Within GGA-PBE, Nb2TiMoS8 (Pm) (remark: doubtful: the cell and its end members may not have kept one structure) is found to have a mixing energy relative to NbTiS4 and NbMoS4 in the Pmn21 structure of 9.603 meV per atom.